## hexagonal lithium antimonide (P6_3/mmc)
PBE0 results
calculated band gap: 1.64 eV
experiment: band gap = 1.0 eV (hexagonal, n-type)

## SnSi7 (R3), neutral missing silicon atom (next to 3 Si), 32-atom cell, Si-rich growth conditions
PBEsol results
formation energy: 0.99 eV

## wurtzite aluminum antimonide(10-10) slab, 11.3-Å-thick slab
PBEsol results
ionization potential: 4.88 eV
experiment: AlSb (F-43m): ionisation energy = 5.2 eV

## IrPdSi2 (Pmn2_1)
r2SCAN+rVV10 results
density of states within about 0.2 eV of the Fermi level: 0.155 states/eV per atom